DFT results

| compound | symmetry | case | theory | result |
|---|---|---|---|---|
| TiNbAl2 | P4/mmm | 3 + 3 superlattice | PET-OMat-S (machine-learned potential) | elastic stiffness c44 101.8 GPa; VRH Poisson's ratio 0.320; longitudinal acoustic velocity (polycrystalline average) 6.329 km s⁻¹; isotropic aggregate V_S 3.254 km s⁻¹; Debye temperature from elastic wave velocities 425.2 K |
| W2Pd4CdAu | R-3m | 1 + 1 superlattice | PET-OMAD-S (machine-learned potential) | elastic stiffness c44 54.87 GPa; VRH Poisson's ratio 0.382; longitudinal acoustic velocity (polycrystalline average) 4.175 km s⁻¹; isotropic aggregate V_S 1.822 km s⁻¹; Debye temperature from elastic wave velocities 245.4 K |
| SrLiIn2Sn | I4mm | - | PET-OMat-S (machine-learned potential) | elastic stiffness c44 19.28 GPa; highest Γ-point phonon frequency of the simulation cell 392.8 cm-1; VRH Poisson's ratio 0.250; longitudinal acoustic velocity (polycrystalline average) 3.137 km s⁻¹; isotropic aggregate V_S 1.811 km s⁻¹; Debye temperature from elastic wave velocities 199.0 K |
| Fr2ZnCdAs2 | P-6m2 | 1 + 1 superlattice | DFT-PBEsol | elastic stiffness c44 11.48 GPa; VRH Poisson's ratio 0.266; longitudinal acoustic velocity (polycrystalline average) 2.820 km s⁻¹; isotropic aggregate V_S 1.592 km s⁻¹; Debye temperature from elastic wave velocities 164.4 K |